transition-state theory on rev-vdW-DF2//r2SCAN+rVV10 predicts that the reaction Ru(tmm)(CO)3 → Ru(tmm)(CO)2* + CO* (Ru(tmm)(CO)3 = tricarbonyl(trimethylenemethane)ruthenium) at a full inhibitor layer of aniline (bound by aniline → aniline*; 1.8 per nm²) on bare platinum(111) (1.67 nm² cell, gas at 10 Pa) (remark: not checked against measurements; from a constrained structure, not a true saddle; the inhibitors move aside, over an unknown barrier; the top may be a constrained point on the way into the layer; with estimated vibrations) has a log k (base 10, k in s⁻¹) for the surface reaction from the adsorbed state at 250 °C of 5.9.